interstitial H in amorphous In-Y oxide (In:Y = 5:1), charge -1, with H bonded to In at 1.82 Å, In at 1.89 Å, Y at 2.49 Å, and 2.30 Å from the nearest O; r²SCAN (remark: a learned potential made the glass; this method's wavenumbers just missed their lab check); highest hydrogen mode frequency, harmonic: 1612 cm^-1; q_Bader(H): -0.45 e
V_O + H, one H captured by an O vacancy, in amorphous InGaSnZnO (In:Ga:Sn:Zn = 2:1:1:2), charge +1, with H bonded to Sn at 1.77 Å, In at 2.42 Å, and 2.62 Å from the nearest O; r²SCAN (remark: a learned potential made the glass; this method's wavenumbers just missed their lab check); highest hydrogen mode frequency, harmonic: 1627 cm^-1; q_Bader(H): -0.42 e
interstitial H in amorphous In-Sn-Zn oxide (In:Sn:Zn = 4:1:1), charge -1, with H bonded to In at 1.72 Å, and 2.32 Å from the nearest O; r²SCAN (remark: a learned potential made the glass; this method's wavenumbers just missed their lab check); highest hydrogen mode frequency, harmonic: 1716 cm^-1; q_Bader(H): -0.33 e
hydrogen interstitial defect in a-In-Nb-O, In/Nb = 5/1, charge -1, with H bonded to In at 1.79 Å, Nb at 2.13 Å, and 2.51 Å from the nearest O; r²SCAN (remark: a learned potential made the glass; this method's wavenumbers just missed their lab check); highest hydrogen mode frequency, harmonic: 1587 cm^-1; q_Bader(H): -0.47 e
hydrogen interstitial defect in a-In-Sn-O, In/Sn = 1/1, charge -1, with H bonded to In at 1.77 Å, Sn at 1.97 Å, and 2.47 Å from the nearest O; r²SCAN (remark: a learned potential made the glass; this method's wavenumbers just missed their lab check); highest hydrogen mode frequency, harmonic: 1684 cm^-1; q_Bader(H): -0.42 e
H-occupied O vacancy in amorphous In-Ti oxide with In:Ti = 5:1, charge -1, with H bonded to In at 1.87 Å, In at 1.89 Å, and 2.37 Å from the nearest O; r²SCAN (remark: a learned potential made the glass; this method's wavenumbers just missed their lab check); highest hydrogen mode frequency, harmonic: 1454 cm^-1; q_Bader(H): -0.46 e
interstitial H in amorphous In-Hf-Zn oxide (In:Hf:Zn = 3:1:2), charge -1, with H bonded to Zn at 1.77 Å, In at 1.99 Å, In at 2.10 Å, and 2.50 Å from the nearest O; r²SCAN (remark: a learned potential made the glass; this method's wavenumbers just missed their lab check); highest hydrogen mode frequency, harmonic: 1346 cm^-1; q_Bader(H): -0.50 e
interstitial H in amorphous Sn-Zn oxide (Sn:Zn = 1:1), charge -1, with H bonded to Zn at 1.68 Å, Sn at 1.81 Å, and 2.57 Å from the nearest O; r²SCAN (remark: a learned potential made the glass; this method's wavenumbers just missed their lab check); highest hydrogen mode frequency, harmonic: 1780 cm^-1; q_Bader(H): -0.44 e
H-occupied O vacancy in amorphous In-Sn oxide with In:Sn = 5:1, charge +1, with H bonded to In at 2.06 Å, In at 2.13 Å, In at 2.15 Å, and 2.56 Å from the nearest O; r²SCAN (remark: a learned potential made the glass; this method's wavenumbers just missed their lab check); highest hydrogen mode frequency, harmonic: 1108 cm^-1; q_Bader(H): -0.51 e
hydrogen interstitial defect in a-In-Al-O, In/Al = 2/1, charge -1, with H bonded to In at 1.76 Å, In at 2.12 Å, and 2.30 Å from the nearest O; r²SCAN (remark: a learned potential made the glass; this method's wavenumbers just missed their lab check); highest hydrogen mode frequency, harmonic: 1680 cm^-1; q_Bader(H): -0.40 e
interstitial H in amorphous In-Ge oxide (In:Ge = 5:1), charge -1, with H bonded to Ge at 1.52 Å, and 2.02 Å from the nearest O; r²SCAN (remark: a learned potential made the glass; this method's wavenumbers just missed their lab check); highest hydrogen mode frequency, harmonic: 2137 cm^-1; q_Bader(H): -0.34 e
interstitial H in amorphous In2O3 (in cells of 150 atoms), charge -1, with H bonded to In at 1.82 Å, In at 2.25 Å, and 2.46 Å from the nearest O; r²SCAN (remark: a learned potential made the glass; this method's wavenumbers just missed their lab check); highest hydrogen mode frequency, harmonic: 1523 cm^-1; q_Bader(H): -0.44 e
an O vacancy holding one H in amorphous In-Al-Zn oxide (In:Al:Zn = 3:1:2), charge +1, with H bonded to Zn at 1.61 Å, Al at 1.83 Å, and 2.40 Å from the nearest O; r²SCAN (remark: a learned potential made the glass; this method's wavenumbers just missed their lab check); highest hydrogen mode frequency, harmonic: 1725 cm^-1; q_Bader(H): -0.57 e
H interstitial in amorphous In-Sn-Zn-O (In:Sn:Zn = 1:1:1), charge -1, with H bonded to Zn at 1.63 Å, Zn at 1.64 Å, and 2.60 Å from the nearest O; r²SCAN (remark: a learned potential made the glass; this method's wavenumbers just missed their lab check); highest hydrogen mode frequency, harmonic: 1811 cm^-1; q_Bader(H): -0.43 e